Computed values

- Ca2La4CoGe5 (P21/m), (001) surface: RPBE ΔE_ads of undissociated N2 at the RPBE level -2.23 eV
- ScSn2 (P6222), (10-10) surface: RPBE ΔE_ads of undissociated N2 at the RPBE level -0.32 eV
- tetragonal zirconium cobalt germanide (ZrCo2Ge2) (I4/mmm, tetragonal), (001) facet: RPBE ΔE_ads of undissociated N2 at the RPBE level -0.46 eV
- C14 Co3Mo2Si (11-22) surface: RPBE ΔE_ads of undissociated N2 at the RPBE level -0.66 eV
- rhombohedral Sc2Co3Ga intermetallic (R-3m, rhombohedral), (0001) facet: RPBE ΔE_ads of undissociated N2 at the RPBE level -1.13 eV
- monoclinic lanthanum ruthenium bismuth selenide (La6RuBi3Se2) (C2/m, monoclinic), (10-1) facet: RPBE ΔE_ads of undissociated N2 at the RPBE level -0.12 eV
- hexagonal EuCo5 intermetallic (P6/mmm, hexagonal), (10-10) facet: RPBE ΔE_ads of undissociated N2 at the RPBE level -0.94 eV
- rhombohedral Ca3Ag2 intermetallic (R-3, rhombohedral), (10-11) facet: RPBE ΔE_ads of undissociated N2 at the RPBE level -0.83 eV
- rhombohedral neptunium hafnium carbide (NpHfC2) (R-3m, rhombohedral), (10-14) facet: RPBE ΔE_ads of undissociated N2 at the RPBE level -0.15 eV
- orthorhombic lutetium nickel silicide (LuNi4Si) (Cmmm, orthorhombic), (110) facet: RPBE ΔE_ads of undissociated N2 at the RPBE level -0.92 eV
- orthorhombic LuRhAl intermetallic (Pnma, orthorhombic), (101) facet: RPBE ΔE_ads of undissociated N2 at the RPBE level -0.22 eV
- orthorhombic NiCo4MnMgYb2 (101) surface (Imma, orthorhombic): RPBE ΔE_ads of undissociated N2 at the RPBE level -0.60 eV